r²SCAN + T-matrix and Boltzmann transport run on zinc-blende SiC, La(Si), charge -1, no free-carrier scattering (remark: this method missed its lab check on dopants that give free carriers; the defect's scattering is probably a little low; may not be converged in the phonon mesh) finished: kL (300 K, defect conc. 1e17 cm⁻³) = 501 W/m·K, lattice thermal conductivity at 300 K for a defect concentration of 1 × 10¹⁸ cm⁻³ = 475 W/m·K, κ_lat(300 K) at a defect concentration of 1×10¹⁹ cm⁻³ = 371 W/m·K, lattice contribution to the thermal conductivity at 300 K with 1 × 10²⁰ defects per cm³ = 170 W/m·K